DFT results

When Ag₂Hg₂TiS₄ (space group I-42m, #121) is calculated with PBEsol, the theoretical bandgap is 0.00 eV.
We ran HSEsol+SOC on TlSe-type InGaSe₂ (space group I4/mcm, #140) (+1.2% biaxial strain in the (001) plane) (remark: doubtful: the gap is so narrow that the bands may be crossed or inverted) and found that its theoretical bandgap is 0.05 eV.
When Rh₄Sb₄SeS₃ (space group R3, #146) is calculated with GLLB-SC, the theoretical bandgap is 1.18 eV.
We ran HSE06 on RaMgPH (space group P3m1, #156) and found that its theoretical bandgap is 2.68 eV.
When Ga₂B₄N₅P (space group P3m1, #156) is calculated with OFR2, the theoretical bandgap is 0.00 eV.
We ran DD-r2SCANH on C₇H₅F₂NO (space group P2₁, #4) (at 4 GPa) and found that its theoretical bandgap is 5.82 eV.
When V₂CrTi (space group P4/mmm, #123) is calculated with r²SCAN, the theoretical bandgap is 0.00 eV.
When Au₃Mg (space group I4/mmm, #139) (+1% uniaxial strain along [001]) is calculated with r²SCAN, the theoretical bandgap is 0.00 eV.
We ran HSE06 on MgLa₂CoCd (space group P4/mmm, #123) and found that its theoretical bandgap is 0.00 eV.
When MnNi₂Al (space group P4/mmm, #123) is calculated with vdW-DF2, the theoretical bandgap is 0.00 eV.
We ran HSE06 on a two-dimensional structure of WS₂ (-1% biaxial strain in its plane) and found that its theoretical bandgap is 2.40 eV.
We ran HSE06 on W3VSe8 (space group P-6m2) (remark: doubtful) and found that its theoretical bandgap is 0.41 eV.
When Re₂SSeTe₂ (space group R3m, #160) is calculated with HSE06+D3(BJ), the theoretical bandgap is 0.00 eV.
When Ca₂ZnSn₂ (space group C2/m, #12) is calculated with HSE06, the theoretical bandgap is 0.00 eV.
We ran HSE06 on TaNi₃ (space group Pm-3m, #221) and found that its theoretical bandgap is 0.00 eV.
We ran r2SCAN+rVV10 on CuNi₅Sb₂ (space group I4/mmm, #139) and found that its theoretical bandgap is 0.00 eV.